Simulation summary

Calculations on a neutral strontium monovacancy (VSr) in SrPb3S4 (space group Cmmm) (periodic cell with 32 atoms) with rVV10 yield a calculated widest gap near the Fermi level of 0.760 eV and a calculated gap between filled and empty levels of 0.000 eV.

With PET-MAD-S 1.6 (machine-learned potential), we obtain for a boron atom occupying a silicon lattice site (BSi) (site 2 of 5) in ordered Sn0.2Si0.8 (space group Cm) (1 out of 24) a substitution energy of 0.60 eV.

Calculations on the (100) face of YRhAu2 (space group I4/mmm) (4.0 Å slab) with PBEsol (remark: doubtful) yield a density of states within about 0.2 eV of the Fermi level of 0.556 states/eV per atom.

Calculations on S substituting for Se (next to 3 Cr and 1 Mn) in AgCr4MnSe8 (space group I-4m2) (1 in 16) with PBEsol yield a substitution energy of -0.30 eV.

Calculations on a silicon atom occupying a gallium lattice site (SiGa) (7-fold site) in Y3Cu2Ga7 (space group C2/m) (1 out of 21) with r2SCAN yield a density of states within about 0.4 eV of the Fermi level of 0.277 states/eV per atom.

With PBEsol, we obtain for Ga5N2As2Sb (space group R3m) a bulk modulus of 80 GPa.

With PBEsol, we obtain for a (100) thin film of Y5P4S (around 9 Å thick, {310} surface in the parent cubic setting, substitutional La on the outermost Y sites) a mean distance to the nearest neighbour of 2.723 Å, a height between the outermost atoms of 8.137 Å and a distance from a replaced site to the nearest atom of the rest of the film of 2.789 Å.

With r2SCAN+rVV10, we obtain for a neutral antimony monovacancy (VSb) (site 1 of 5) in Ga6PSb5 (space group P3m1) (periodic cell with 36 atoms) (remark: doubtful: the moment doesn't fit the electron count, so bands are partly filled on this k-mesh) a net spin moment of the cell of 0.755 μB and a largest spin moment on one atom of 0.094 μB.